Simulation summary

With HISS, we obtain for a two-dimensional structure of PtSnTi2Se8 (space group C2/m) (1 monolayer) a calculated band gap of 0.88 eV.
With r2SCAN, we obtain for AlGa2Sc4BN8 (space group P1) a mean electron effective mass of 1.15 electron masses.
Calculations on a Pb-for-Al substitution in AlMg3Ba2 (space group R-3m) (site fraction 1/4) with MACE-MPA-0 (machine-learned potential) yield a substitution energy of -0.94 eV.
With B3LYP, we obtain for a C-for-Sn substitution (next to 1 Ge and 3 Si) in Si8Ge3Sn5 (space group P1) (site fraction 1/10) a calculated widest gap near the Fermi level of 0.585 eV and a calculated gap between filled and empty levels of 0.585 eV.
Calculations on Sn2YLa (space group Pm) with vdW-DF3-opt1 yield a volume of 29.0 Å³ per atom.
With PET-OMat-S (machine-learned potential), we obtain for Zr8C3N2 (space group C2/m) a lowest optical phonon at the zone centre (negative if imaginary) of 156.5 cm⁻¹.
Calculations on an As-for-Si substitution (next to 3 Co and 6 Zr) in CoZrSi (space group P21/m) (site fraction 1/12) with r2SCAN yield a substitution energy of -0.46 eV.
Calculations on the (010) surface of Pb3CdSeTe3 (space group Cm) (6.6 Å film) with HSE06 yield an ionization potential of 5.02 eV.